hexagonal ZrNbAlC in P-6m2 / r2SCAN / resistivity ρ at 300 K: 40 μΩ cm
hexagonal Sc<sub>3</sub>PdAl<sub>3</sub>Si<sub>2</sub> in P-62m / r2SCAN / resistivity ρ at 300 K: 41 μΩ cm
cubic Ba<sub>2</sub>TiNbO<sub>6</sub> in Fm-3m / r2SCAN / resistivity ρ at 300 K: 20 μΩ cm
orthorhombic WRu<sub>2</sub>Ag in Ama2, lattice fixed to that of WRu<sub>2</sub>Ir / r2SCAN / resistivity ρ at 300 K: 42 μΩ cm